Simulation summary

Task: estimate the DFT (LDA) result for cubic MnCrNb2 in Fm-3m (+1% uniaxial strain along [001]).
Answer: DOS near EF (about ±0.2 eV) 0.794 states/eV per atom, avg. Fermi velocity vF 4.038 10⁵ m/s, total energy per atom referenced to zero strain 1.517 meV atom⁻¹ and uniaxial stress σ (positive in tension) 3.659 GPa

Q: What does GFN1-xTB (tight binding) give for Ge7C in Amm2 (+1.6% biaxial strain in the (001) plane, other dimensions held)?
A: The DOS near EF (about ±0.2 eV) is 0.155 states/eV per atom, the total energy per atom referenced to zero strain is 6.336 meV atom⁻¹ and the half-trace of the in-plane stress tensor (compression negative) is 2.852 GPa.

Q: What does WC give for tetragonal Ta3B2 in P4/mbm?
A: The DOS near EF (about ±0.2 eV) is 0.265 states/eV per atom.

Q: What does optB88-vdW give for trigonal RuNbC in P3m1?
A: The DOS near EF (about ±0.2 eV) is 0.759 states/eV per atom and the avg. Fermi velocity vF is 3.818 10⁵ m/s.

Task: estimate the DFT (r2SCAN) result for tetragonal AlTiY in P4/nmm (on the lattice of YHfAl).
Answer: DOS near EF (about ±0.2 eV) 1.175 states/eV per atom, intraband plasma frequency ωp (isotropic average) 2.424 eV, in-plane Drude plasma frequency 2.556 eV, Drude plasma frequency for light polarized along c 2.138 eV, direction-averaged ρλ 21.21 10⁻¹⁶ Ω m² and resistivity–mean free path product in the basal plane 19.96 10⁻¹⁶ Ω m²

Task: estimate the MN15-L result for BaIn2 in Imma.
Answer: DOS near EF (about ±0.2 eV) 0.260 states/eV per atom

Task: estimate the hybrid DFT (HSE06) result for tetragonal CdCa4Ba in P4/mmm (+1.5% biaxial strain in the (001) plane).
Answer: DOS near EF (about ±0.2 eV) 0.904 states/eV per atom, total energy per atom referenced to zero strain 0.956 meV atom⁻¹ and half-trace of the in-plane stress tensor (compression negative) 0.247 GPa

Task: estimate the r²SCAN+D3(BJ) result for tetragonal GaCu2Mg in P4/mmm.
Answer: DOS near EF (about ±0.2 eV) 0.235 states/eV per atom and avg. Fermi velocity vF 11.32 10⁵ m/s